First-principles data

We ran DD-PBE0 on HSE06 geometries on oxygen replacing arsenic in GaAs (charge 0, spin 1/2, about C3v symmetry, nucleus: As with 4 Ga at 2.45 to 2.46 Å, 10.08 Å from the atom with the most spin, mean of 3 alike) (remark: this charge is never the stable one; the isotropic part lacks core polarization) and found that its isotropic hyperfine coupling to arsenic-75 is 12.2 MHz and its ⁷⁵As dipolar hyperfine coupling A_dip (A∥ = A_iso + 2A_dip) is -0.30 MHz.